Compound & Case & Method & Remark & Formation energy E^f[X^q] of the lowest-energy site, q = +2 [eV] \\
\hline
an O vacancy in amorphous InGaZnO4 of low density (4.75 g/cm³) & 168-atom sample no. 8, Fermi level at the conduction band minimum, against ½O2 & DFT-r2SCAN & a learned potential made the glass; not checked against measurements; corrected for the glass's own relaxation & 2.64 \\